crystal, symmetry, case, functional, remark, result
reaction Ir(acac)3* + H* → Ir(acac)2* + Hacac* on Si-terminated IrSi(011) (axes b < a < c), -, "Hacac: acetylacetone (enol), acac: acetylacetonate", r2SCAN+rVV10//rev-vdW-DF2, "the same calculation in rev-vdW-DF2 missed its lab check; only an estimate, as no saddle converged", reaction barrier referenced to the separately adsorbed reactants 2.11 eV
BHI(ads) → BH(ads) + I(ads) on the Mo(321) surface, -, -, optB88-vdW//rev-vdW-DF2, the same calculation in rev-vdW-DF2 missed its lab check, activation energy from the adsorbed reactant 0.01 eV
InGaZnO4, P2/m, "Se on O's site, with its cations ordered, on the O site with 1 Ga + 3 In neighbours at a mean 2.15 Å, net spin 0 μB at charge +6 and 1 μB at charge +5, in a metastable form at charge +6", r2SCAN meta-GGA, "it has rearranged away from the named sites; the same atoms are lower as another defect; one charge is never the lowest (negative U); an unsure charge correction; one vibration describes it poorly; one charge would lose its carrier to a band; such barriers missed their lab check, and real ones can be far lower", "classical hole trapping barrier from configuration-coordinate potential energy curves, defect charge +5 before capture 0.95 eV"
antipolar orthorhombic (Pbca) HfO2 with Ni on 9.38% of the cation sites and compensating vacancies on 4.69% of the O sites, -, "stress-free, one quasi-random Hf29Ni3O61 cell", r2SCAN meta-GGA, not checked against measurements; an electronic state is unsure, short lattice constant of the pseudocubic cell 5.014 Å; intermediate pseudocubic lattice parameter 5.080 Å; longest pseudocubic lattice parameter 5.184 Å
a-Si3N4 with 4.3 NH2/nm² and 4.3 NH/nm², -, "reaction Ru(C6H6)(chd) → Ru(C6H6)* + chd (Ru(C6H6)(chd) = (benzene)(1,3-cyclohexadiene)ruthenium) at a full inhibitor layer of acetic acid (bound by AcOH + NH2* → C2H3O2* + NH3; 4.3 per nm²), surface cell area 1.16 nm², p = 10 Pa", transition-state theory on r2SCAN+rVV10, "not checked against measurements; from a constrained structure, not a true saddle; its edge-sharing tetrahedra may be unusually reactive; one patch of a glass that a learned potential made; the constraint may raise the top; the slab has a lower form; the true top may be higher; with estimated vibrations", "log10 of the net turnover frequency in s⁻¹ at 150 °C, neglecting competing reactions -37.6; log10 of the net turnover frequency in s⁻¹ at 250 °C, neglecting competing reactions -30.6; log10 of the net turnover frequency in s⁻¹ at 350 °C, neglecting competing reactions -25.8"
product complex of the gas-phase ligand exchange ScCp3 + AlH3 → ScHCp2 + AlH2Cp, -, total electron spin 0, ωB97X-D3(BJ), -, Al-C internuclear distance for the bond formed in going from reactants to products 2.07 Å; Mayer bond order for the aluminum–carbon bond established in the course of the reaction 1.49
H-passivated Si(100)-2×1 with each dimer atom bonded to one H, -, "HfI4 adsorbed, surface cell area 1.18 nm², p = 10 Pa", transition-state theory on r2SCAN+rVV10, not checked against measurements, "log10 θ_eq of the intact molecule at 250 °C, neglecting reactions -10.2"
loss of OH from gas-phase Ir(OH)3⁺ to form Ir(OH)2⁺, -, -, ωB97M-V//ωB97X-D3(BJ), "not checked against measurements; includes a large, rough spin-orbit shift", ΔE of dissociation at 0 K 3.08 eV
gaseous InBr3(OMe2), -, name: tribromo(dimethyl ether)indium, ωB97X-D3(BJ), -, zero-point energy E_ZP 2.313 eV
"HfO2:Ca (Pca2₁, 3.12% cation-site substitution, 1.56% of O sites vacant for charge balance)", -, "film orientation (001), -1% biaxial strain, Hf31CaO63 simulation cell, one quasi-random structure", r2SCAN+rVV10, -, "unit-cell volume per cation site 32.83 Å^3; average polar distortion amplitude per anion, measured from the fluorite positions 0.283 Å; (σ_xx + σ_yy)/2 with z along the plane normal, tensile positive -4.9 GPa"
solid Ru(C6H8)(C6H6) (C6H8 has SMILES C1=CCCC=C1), -, "molecular crystal, P212121, Z = 4 (primitive cell)", rev-vdW-DF2, "this method missed its lab check on differences between like compounds; probably too high, as the crystal has no thermal expansion or disorder; a very soft mode may overstate the entropy and pressure", entropy of sublimation at 298 K and 1 bar 207 J/(mol K)
"Si0.5Ge0.5(100)-(2×1), with one F on each dimer atom", -, "etch step (*Si)SiF3 → *SiF + SiF2(g) (SiF2 leaving; once the site has reacted with 2 F2), at a site where one Si atom starts bonded to F at 1.56, F at 1.59, F at 1.60, Si at 2.34 Å, 1.22 nm² cell", r2SCAN+rVV10, one random arrangement of the alloy, length of the newly formed Si-F bond in the product 1.61 Å
bare (0001) face of ruthenium, -, "trichloro(cyclopentadienyl)hafnium adsorbed on a full inhibitor layer of acetic acid (bound by AcOH → C2H3O2* + ½ H2; 7.6 per nm²), in-plane cell area 1.57 nm²", r2SCAN+rVV10, -, minimum interatomic distance between Cl of the adsorbed molecule and H of the inhibitor layer 2.98 Å; h(Hf) of the precursor above the uppermost heavy atom of the unperturbed layer 4.1 Å; Bader net charge of the adsorbate 0.00 e
extra Al atom in densified amorphous SiO2, -, "charge q = +3, E_F − E_VBM = E_g/2, mean of the per-cell minimum-energy sites", HSE06 on r2SCAN geometries, not checked against measurements; the glass is a bond-switching model, E_sol (ref. free Al atom) -0.96 eV
H-loss channel forming SO2(OH)⁻ in DEA to gaseous SO(OH)2, -, parent molecule: sulfurous acid, CCSD(T)//ωB97X-D3(BJ), not checked against measurements, thermochemical threshold at 0 K 0.45 eV
4H-SiC, P63mc, "Ru on Si's site, on the 2b site with 4 C neighbours at a mean 1.89 Å", r2SCAN meta-GGA, -, "nearest-neighbour distance d_NN of Ru (neighbour: C), charge +2 1.95 Å; off-centre displacement of the Ru atom at charge +2 0.01 Å; nearest-neighbour distance d_NN of Ru (neighbour: C), charge +1 1.97 Å; off-centre displacement of the Ru atom at charge +1 0.02 Å; nearest-neighbour distance d_NN of Ru (neighbour: C), charge 0 1.99 Å; off-centre displacement of the Ru atom at charge 0 0.00 Å"
Si dangling bond (backed by three N) with added H near the interface of SiO2 on Si3N4, -, 6.8 Å from interface 1 on the amorphous Si3N4 side, HSE06 hybrid DFT, one site in one model; a nearby site is lower; a lower state of another sort isn't counted; a lower structure may be missing; not checked against measurements, "E_b(H) at constant q = 0 (vs. free H atom, E_b > 0 means bound) 3.78 eV"
unsupported 4-cation-layer ZrO2 (001) slab cleaved from the centrosymmetric orthorhombic Pbcn phase, -, "indexed with a = 5.0 Å, b = 5.6 Å, c = 5.2 Å, no adsorbates", HSE06 on r2SCAN+rVV10 geometries, "not checked against measurements; the Pbcn crystal isn't quite a minimum; the film left that phase as it relaxed, and what it became depends on the search; the k-mesh can miss a band edge", two-surface average ionization energy (IE) 7.92 eV; EA (average of both surfaces) 2.34 eV; computed electronic band gap (counting any surface states) 5.6 eV
polar orthorhombic (Pca21) Hf0.5Zr0.5O2 with La on 6.25% of the cation sites and compensating vacancies on 1.56% of the O sites, -, "(111) film at +1% biaxial strain, one quasi-random Hf15Zr15La2O63 cell, lowest unconstrained path found for polarization reversal in 32 formula units", DFT (PBEsol), not checked against measurements; may be too low, polarization switching barrier 27.6 meV per formula unit
short-circuited RuAl/BaTiO3/RuAl (001) heterostructure with Ru-terminated RuAl and with BaTiO3 in the tetragonal P4mm phase, -, "16 cation planes thick, ending in TiO2 below and BaO above, CsCl-type RuAl strained to fit the film, abrupt single-domain model", TASK on r2SCAN+rVV10 geometries, "not checked against measurements; the electrode is strained by up to 5.9%; carriers spilled into the film in r2SCAN+rVV10, so barriers and fields reflect a pinned band edge, not the interface", difference in average electron barrier height of the two interfaces (polarization up minus down) 0.35 eV
"thermal ALD of CoAl on Al/Co-terminated CoAl(110) from Co(iPr-dad)2, then AlH3(N(CH3)3)", -, "doses: 10 Pa for 2 s then 100 Pa for 10 s, with 5 s purges, iPr-dad: 1,4-diisopropyl-1,4-diazabutadiene", a mean-field microkinetic model on rev-vdW-DF2 (worse than guessing on published processes), "this model missed its lab check; the model has no sink for the precursor's carbon, so any that stays limits growth; the cycles deposit an excess of the co-reactant's metal, with solid AlN favoured; the co-reactant alone keeps depositing its own metal", net Al GPC at 100 °C 1.1e+06 atoms/nm²; net Co GPC at 100 °C 0.00 atoms/nm²; net Al GPC at 200 °C 83000 atoms/nm²; net Co GPC at 200 °C 0.0082 atoms/nm²
OH-terminated amorphous Al2O3 (7.2 OH nm⁻²), -, "reaction [C4H10O3P]* + Mo(PhEt)2 → [C4H10O3P]Mo(PhEt)* + PhEt (Mo(PhEt)2 = bis(ethylbenzene)molybdenum) at a full inhibitor layer of butylphosphonic acid (bound by BuPO3H2 + OH* → PC4H10O3* + H2O; 5.4 per nm²), surface cell area 1.11 nm², p = 10 Pa", transition-state theory on r2SCAN+rVV10, "not checked against measurements; crowded by its periodic images; from a constrained structure, not a true saddle; one patch of a glass that a learned potential made; the constraint may raise the top; the reference layer relaxed to a lower form; the slab has a lower form; with estimated vibrations", "E_a(from adsorbed state, 250 °C) in the Arrhenius rate law 3.89 eV; log₁₀ of the Arrhenius prefactor for the surface reaction starting from the adsorbed state, in s⁻¹, at 250 °C 12.2; common logarithm of the forward reaction rate coefficient (per second, from the adsorbed state) at 250 °C -25.2"
Ag_6 cluster on the clean wurtzite ZnO(10-10) surface, -, without surface reaction, rev-vdW-DF2, the same calculation in r2SCAN+rVV10 missed its lab check, energy of the heaped or upright form less the flat-lying form 0.06 eV
Al2O3/SiO2 bilayer on Si(001), -, "interface 4, the lower (001) face of Si against SiO2", TASK, one small model of the interface; the same calculation in HSE06 missed its lab check, "VBO, Si relative to a-SiO2, E_v(Si) − E_v(a-SiO2) 3.42 eV; conduction band edge offset between Si and amorphous SiO2 (positive when the Si edge is lower) 4.07 eV"
gaseous Ti(tBu)Cl3, -, name: (tert-butyl)trichlorotitanium, B2GP-PLYP-D3(BJ)//ωB97X-D3(BJ), not checked against measurements, vertical ionization energy 9.15 eV; vertical electron affinity (VEA) 1.48 eV; electron affinity (adiabatic) 2.00 eV; first VDE of the corresponding monoanion 2.37 eV
amorphous indium gallium zinc oxide with an atomic ratio of In:Ga:Zn = 5:1:6, -, "O atom (neighbours Ga at 1.97 Å (which has 5 O), Zn at 2.06 Å (5 O), In at 2.11 Å (5 O), In at 2.24 Å (6 O); 2.59 Å from the defect) at an O vacancy (charge 0; the missing O was bonded to 3 In and 1 Zn; nearest metals In at 1.5 Å, Zn at 1.8 Å, In at 2.3 Å, In at 2.9 Å and Zn at 3.3 Å)", r2SCAN ΔSCF, not checked against measurements; a learned potential made the glass, core-electron binding energy shift ΔCEBE of O 1s from the O mean in the defect-free film 0.33 eV
bare (110) face of tungsten, -, "HfCl4 adsorbed on a full inhibitor layer of HCOOH (bound by HCOOH → CHO2* + ½ H2; 7.4 per nm²), in-plane cell area 1.48 nm²", rev-vdW-DF2//r2SCAN+rVV10, not checked against measurements, molecular adsorption energy (negative if bound) -1.43 eV
the gas-phase dissociative electron attachment e⁻ + HOCH2CH2OH → HOCH2CH2O⁻ + H, -, parent molecule: ethylene glycol, CCSD(T)//ωB97X-D3(BJ), not checked against measurements, thermochemical threshold at 0 K 2.20 eV
2H-WS2, "P6_3/mmc, no. 194", "arsenic at an interstitial site, μ_i = μ_i(pure element) for every species", r2SCAN+rVV10 with HSE06 band edges, a lower state may be missing; not checked against measurements, E_form (E_F at midgap) 4.78 eV; defect charge state q (E_F at midgap) -1 e
oxygen-transfer redox reaction Co(CO)3(g) + N2O(g) → CoO(CO)3(g) + N2(g), -, -, ωB97M-V//ωB97X-D3(BJ), this method missed its lab check on activation energies; spin-contaminated, "transition-state enthalpy at 298 K (relative to the separated reactants, doublet path, step 2 of 2) 68.6 kJ/mol"
silver substituted for silicon at the (011) twin boundary in C54-structured TiSi2, -, "1.13 nm² of boundary area per solute atom, cell axes in order of increasing length a, b, c", RPBE, not checked against measurements; the fracture surfaces are metastable, "Rice-Wang strengthening energy per solute atom (positive = strengthening, negative = embrittling), solute in its most stable site on either fracture surface -1.76 eV"
AlMe2Cl adsorbed on amorphous SiO2 with 4.1 OH per nm², -, 0.69 intact molecules per nm², RPBE-D3//r2SCAN+rVV10, "the same calculation in r2SCAN+rVV10 missed its lab check; one small patch, and a learned potential made the glass; the surface is metastable, as it has a lower form", adsorption energy relative to ½ [AlMe2Cl]2 -0.69 eV